Ca<sub>4</sub>PtO<sub>6</sub> (space group No. 167); the RPA on the rivals' mixture (on r2SCAN's orbitals); energy above the rivals' mixture by the RPA 13 meV per atom
ScGe<sub>2</sub> (space group No. 63); the RPA on the rivals' mixture (on r2SCAN's orbitals); energy above the rivals' mixture by the RPA 26 meV per atom
Sc<sub>5</sub>AsSe<sub>4</sub> (space group No. 71); the RPA on the rivals' mixture (on r2SCAN's orbitals); energy above the rivals' mixture by the RPA 18 meV per atom
Hf<sub>2</sub>B<sub>3</sub> (space group No. 63); the RPA on the rivals' mixture (on r2SCAN's orbitals); energy above the rivals' mixture by the RPA 16 meV per atom
Ga4Te (space group I4/m); the RPA on the rivals' mixture (on r2SCAN's orbitals); energy above the rivals' mixture by the RPA 274 meV per atom
Ga<sub>2</sub>SiTe (space group No. 122); the RPA on the rivals' mixture (on r2SCAN's orbitals); energy above the rivals' mixture by the RPA 22 meV per atom
A15 Mo<sub>3</sub>Ir; the RPA on the rivals' mixture (on r2SCAN's orbitals); energy above the rivals' mixture by the RPA 82 meV per atom
Ag<sub>3</sub>Sn (space group No. 139); the RPA on the rivals' mixture (on r2SCAN's orbitals); energy above the rivals' mixture by the RPA 2 meV per atom